Simulation summary

clean Ru(0001) surface, C atom (bonded to 2 O, and to 3 Ru of the surface) of intact adsorbed CO2, θ = 0.99 nm⁻²; PBEsol ΔSCF on r²SCAN+rVV10 geometries (remark: not checked against measurements); E<sub>B</sub>(C 1s) + Φ(adsorbate-free surface) − E<sub>B</sub>(C 1s of C bonded to 2 O in gas-phase CO<sub>2</sub>): -5.92 eV
amorphous SiO<sub>2</sub> with a surface Si-CH<sub>3</sub> density of 4.1 nm⁻², C atom (in a molecule with no bond to the surface; bonded to H, 2 C and Zr; one of 5 alike) of intact adsorbed ZrCp(NMe2)3, θ = 0.69 nm⁻²; PBEsol ΔSCF on r²SCAN+rVV10 geometries (remark: not checked against measurements; one small patch, and a learned potential made the glass); core-level C 1s binding-energy shift (relative to C bonded to H, 2 C and Zr in gaseous ZrCp(NMe2)3): -0.88 eV
clean Mo(110) surface, C atom (bonded to 3 H and Si; one of 3 alike) of intact adsorbed SiMe3(NMe2), θ = 0.89 nm⁻²; PBEsol ΔSCF on r²SCAN+rVV10 geometries (remark: not checked against measurements; at best metastable, as a reacted form is lower); shift in carbon 1s binding energy, after adding the work function of the surface without adsorbate, from that of C bonded to 3 H and one Si in N,N-dimethyltrimethylsilylamine vapour: -0.68 eV
hydroxylated monoclinic HfO<sub>2</sub>(-111) surface (2.3 terminal OH/nm², 2.3 bridging OH/nm²), C atom (in C8H13HfO; bonded to H, 2 C and Hf; one of 4 alike) of the adsorbed product of the step O-H* + Hf(MeCp)2Me(OMe) → O-Hf(MeCp)Me(OMe)* + MeCpH, θ = 0.76 nm⁻²; HSE06 ΔSCF on r²SCAN+rVV10 geometries (remark: not checked against measurements; the product may have lower forms); core-level C 1s binding-energy shift (relative to C bonded to H, 2 C and Hf in gaseous Hf(MeCp)2Me(OMe), 1.42, 1.42 and 2.50 Å from its heavy neighbours): -0.17 eV